Calculated properties

perovskite SrTiO3:Nd,Al (2 Nd_Sr + 2 Al_Ti per 8 f.u.) (Cm (No. 8), single SQS cell at zero stress, a ≤ b ≤ c in the pseudocubic setting) was studied in PBEsol (remark: not checked against measurements; functionals disagree on whether it's polar; the cell is polar, so this may be a frozen ferroelectric's response; omits the quantum motion that keeps real SrTiO3 non-polar; includes local shifts around the defects), where its point-charge polarization with formal ionic charges equals 4.2 μC/cm².
perovskite BaTiO3:K,Ta with 1 K_Ba and 1 Ta_Ti per 8 formula units (Cm (No. 8), single SQS cell at zero stress, a ≤ b ≤ c in the pseudocubic setting) was studied in r2SCAN+rVV10 (remark: not checked against measurements; the cell is polar, so this may be a frozen ferroelectric's response; includes local shifts around the defects), where its point-charge polarization with formal ionic charges equals 20.5 μC/cm².
Within PBEsol, rutile TiO2 with 2 Ti replaced by Y and 1 oxygen vacancy in a supercell of 8 formula units (most stable configuration found, (101)-oriented film pseudomorphic on MoO2, P1 symmetry, axes of the ideal rutile cell) (remark: not checked against measurements; the film keeps a shear from its dopants' order; undoped rutile TiO2 comes out much too soft; includes local shifts around the defects) is found to have a point-charge polarization with formal ionic charges of 10.1 μC/cm².
perovskite SrTiO3 with 1 Sr replaced by Pb in a supercell of 8 formula units (stress-free, space group R3, pseudocubic axes a ≤ b ≤ c) was studied in LDA (remark: not checked against measurements; the cell is polar, so this may be a frozen ferroelectric's response; omits the quantum motion that keeps real SrTiO3 non-polar; includes local shifts around the defects), where its point-charge polarization with formal ionic charges equals 11.1 μC/cm².
rutile TiO2 with 1 Ga for Ti and 1 Cl for O in 16 formula units (lowest arrangement found, stress-free, space group Cm, the ideal rutile cell's axes a ≤ b) was studied in r2SCAN+rVV10 (remark: not checked against measurements; the rutile cell can't hold a distortion that may lower it; the cell is polar, so this may be a frozen ferroelectric's response; undoped rutile TiO2 comes out much too soft; includes local shifts around the defects), where its point-charge polarization with formal ionic charges equals 18.3 μC/cm².
perovskite BaTiO3:In,F (1 In_Ti + 1 F_O per 8 f.u.) (minimum-energy configuration among those sampled, fully optimized, P1 symmetry, a ≤ b ≤ c in pseudocubic notation) was studied in r2SCAN+rVV10 (remark: not checked against measurements; the cell is polar, so this may be a frozen ferroelectric's response; includes local shifts around the defects), where its point-charge polarization with formal ionic charges equals 18.9 μC/cm².